{"formula": "Ge6SSe3Te2", "sg": "Pm", "xc": "DFT (PBE)", "remark": "doubtful: the gap is so narrow that the bands may be inverted", "orientationally averaged effective hole mass (harmonic average) [m0]": 0.060}
{"formula": "InScSiGeO7", "sg": "P1", "case": "+1.2% equibiaxial strain in (001)", "xc": "DFT (PBEsol)", "orientationally averaged effective hole mass (harmonic average) [m0]": 2.098, "E(ε) − E(0) [meV atom⁻¹]": 2.282, "mean biaxial stress (tension positive) [GPa]": 2.443}
{"formula": "27R-carborundum", "case": "uniaxially strained by -0.8% along [1-100]", "xc": "DFT (PBEsol)", "orientationally averaged effective hole mass (harmonic average) [m0]": 0.695, "E(ε) − E(0) [meV atom⁻¹]": 0.985, "uniaxial normal stress (compression negative) [GPa]": -3.758, "experiment": "unstrained SiC (6H, P63mc): hole mass 1 m_e (single overall value)"}
{"formula": "Li2Cs2SiO4", "sg": "P-1", "case": "-2.4% equibiaxial strain in (100)", "xc": "DFT (PBE)", "remark": "doubtful", "orientationally averaged effective hole mass (harmonic average) [m0]": 4.029}
{"formula": "tin(II) oxide", "sg": "Cmc2_1", "case": "under 2 GPa", "xc": "DFT-LDA", "remark": "doubtful", "orientationally averaged effective hole mass (harmonic average) [m0]": 0.793}
{"formula": "Al2BiLaO6", "sg": "P4_2/mcm", "case": "under 8 GPa", "xc": "DFT (PBEsol)", "orientationally averaged effective hole mass (harmonic average) [m0]": 0.803}
{"formula": "HfTi2GeO8", "sg": "Imm2", "xc": "DFT (PBEsol)", "orientationally averaged effective hole mass (harmonic average) [m0]": 2.059}
{"formula": "scandium orthotantalate", "sg": "P-4m2", "xc": "r2SCAN meta-GGA", "orientationally averaged effective hole mass (harmonic average) [m0]": 1.242}
{"formula": "Zr3PbBa2O9", "sg": "P4/mmm", "case": "under 5 GPa", "xc": "r2SCAN meta-GGA", "remark": "doubtful", "orientationally averaged effective hole mass (harmonic average) [m0]": 1.583}
{"formula": "disilicon dinitride oxide", "sg": "Cmc2_1", "case": "uniaxially strained by +2% along [001]", "xc": "DFT (PBEsol)", "orientationally averaged effective hole mass (harmonic average) [m0]": 2.263, "E(ε) − E(0) [meV atom⁻¹]": 4.306, "uniaxial normal stress (compression negative) [GPa]": 5.987}
{"formula": "Pb2SnTiO6", "sg": "Pmm2", "xc": "DFT (PBE)", "remark": "doubtful", "orientationally averaged effective hole mass (harmonic average) [m0]": 0.688}
{"formula": "lithium metagallate", "sg": "P4_12_12", "case": "using the LiAlO2 cell parameters", "xc": "optB88-vdW", "orientationally averaged effective hole mass (harmonic average) [m0]": 1.585}
{"formula": "Ga2AlIn3Se6", "case": "2D form, +1.2% equibiaxial in-plane strain", "xc": "rVV10", "orientationally averaged effective hole mass (harmonic average) [m0]": 2.544, "E(ε) − E(0) [meV atom⁻¹]": 2.206, "mean in-plane 2D stress (positive = tensile) [N/m]": 0.837}
{"formula": "Ba2AlTaO6", "sg": "P4/mmm", "xc": "DFT (PBE)", "remark": "doubtful", "orientationally averaged effective hole mass (harmonic average) [m0]": 1.429}
{"formula": "zinc tin trioxide", "sg": "C2/m", "case": "[100], [010] shear strain component = +0.75%", "xc": "DFT (PBE)", "remark": "doubtful", "orientationally averaged effective hole mass (harmonic average) [m0]": 3.040}
{"formula": "HgLi2Si2O6", "sg": "R-3", "xc": "DFT-LDA", "remark": "doubtful", "orientationally averaged effective hole mass (harmonic average) [m0]": 2.622}
{"formula": "Al8Te2Se5S", "sg": "Pm", "case": "+4.5% axial strain along [100] at fixed cross-section", "xc": "PBE+D3(BJ)", "orientationally averaged effective hole mass (harmonic average) [m0]": 0.406, "E(ε) − E(0) [meV atom⁻¹]": 12.94, "uniaxial normal stress (compression negative) [GPa]": 3.518}
{"formula": "ScGe2SbS5", "sg": "P3m1", "xc": "GLLB-SC", "orientationally averaged effective hole mass (harmonic average) [m0]": 0.673}
{"formula": "PbZr2SiO8", "sg": "I-4", "xc": "DFT (PBEsol)", "remark": "doubtful", "orientationally averaged effective hole mass (harmonic average) [m0]": 2.667}
{"formula": "Sr2OI2", "sg": "Cmmm", "xc": "LAK", "remark": "doubtful", "orientationally averaged effective hole mass (harmonic average) [m0]": 0.583}
{"formula": "K2CdF2I2", "sg": "P4/mmm", "xc": "rev-vdW-DF2", "orientationally averaged effective hole mass (harmonic average) [m0]": 0.814}
{"formula": "LiS2O2Cl", "sg": "Imm2", "xc": "PBE+D3(BJ)", "orientationally averaged effective hole mass (harmonic average) [m0]": 1.538}
{"formula": "HfGe2Si3N8", "sg": "C2", "case": "-2% equibiaxial strain in (001)", "xc": "rSCAN", "remark": "doubtful", "orientationally averaged effective hole mass (harmonic average) [m0]": 1.458}
{"formula": "anatase titanium(IV) oxide", "xc": "DFT (PBEsol)", "orientationally averaged effective hole mass (harmonic average) [m0]": 1.409, "experiment": "hole mass 0.8 m_e (anatase)"}
{"formula": "AlGa2InO6", "sg": "R3", "case": "-1.5% equibiaxial strain in (0001)", "xc": "DFT-LDA", "remark": "doubtful", "orientationally averaged effective hole mass (harmonic average) [m0]": 2.334}
{"formula": "rock salt silver monochloride", "case": "+1% equibiaxial strain in (001)", "xc": "GFN1-xTB (tight binding)", "orientationally averaged effective hole mass (harmonic average) [m0]": 0.947, "E(ε) − E(0) [meV atom⁻¹]": 1.449, "mean biaxial stress (tension positive) [GPa]": 1.034}
{"formula": "ordered AlSb0.2As0.8", "sg": "R3m", "xc": "revTPSS", "orientationally averaged effective hole mass (harmonic average) [m0]": 0.286}
{"formula": "SnCdTl2Te4", "sg": "I-42m", "case": "uniaxially strained by +1.5% along [110]", "xc": "DFT (PBE)", "orientationally averaged effective hole mass (harmonic average) [m0]": 0.462, "E(ε) − E(0) [meV atom⁻¹]": 0.542, "uniaxial normal stress (compression negative) [GPa]": 0.367}
{"formula": "AgCu3Br4", "sg": "P-43m", "xc": "DFT (PBEsol)", "orientationally averaged effective hole mass (harmonic average) [m0]": 0.366, "shear modulus (VRH average) [GPa]": 7.78, "polycrystalline Young's modulus (Hill) [GPa]": 22.17, "elastic stiffness coefficient c11 [GPa]": 56.04, "elastic stiffness coefficient c12 [GPa]": 45.98}
{"formula": "HfLaKO4", "sg": "P4/nmm", "case": "using the KLaTiO4 cell parameters", "xc": "DFT (PBEsol)", "remark": "doubtful", "orientationally averaged effective hole mass (harmonic average) [m0]": 4.239}
{"formula": "InGaAlP3", "sg": "Imm2", "case": "+1.5% biaxial strain in the (001) plane", "xc": "DFT (PBE)", "orientationally averaged effective hole mass (harmonic average) [m0]": 0.231, "E(ε) − E(0) [meV atom⁻¹]": 3.377, "mean biaxial stress (tension positive) [GPa]": 1.609}
{"formula": "NbTaAlYO8", "sg": "P2", "case": "uniaxially strained by -1% along [010]", "xc": "DFT (PBE)", "orientationally averaged effective hole mass (harmonic average) [m0]": 1.944, "E(ε) − E(0) [meV atom⁻¹]": 0.620, "uniaxial normal stress (compression negative) [GPa]": -1.415}